Compound	Symmetry	expt.	Method	Remark	Result
Cs2CaSiO4	Pnma	-	DFT (r2SCAN)	-	net magnetic moment 0.0 μB/atom
ScNiPd4H4	Cmmm	-	DFT (r2SCAN)	-	density 8.90 g/cm³; cohesive energy 3.77 eV/atom; states at Fermi level 0.238 per eV per atom
CdI2-type HfS₂	-	-	r2SCAN's bands with HSE06's correction to the gap (with spin-orbit coupling)	-	computed band gap with spin-orbit coupling, negative for an overlap 1.85 eV
InPS4	I-4	refractive index = 2.4253 (at 508.6 nm, in the basal plane)	r2SCAN, of the electrons alone, at long wavelengths	-	birefringence 0.057; refractive index 2.306
FeNb₄Si	No. 124	-	DFT (r2SCAN)	-	volume 16 Å³/atom
Tl₄OHCl₃	No. 160	-	vdW-DF-cx	-	net magnetic moment 0.0 μB/atom
RbZn₂BO₃Br₂	No. 155	-	DD-r2SCANH with spin-orbit coupling	-	excess of the least direct gap over the band gap by DD-r2SCANH 0.00 eV
SnCrCs₂Br₆	No. 123	-	r2SCAN+rVV10	the magnetic order is undecided	largest atomic moment 3.64 μB; magnetisation 0.14 T; lead of parallel spins over the best other order 4 meV per magnetic atom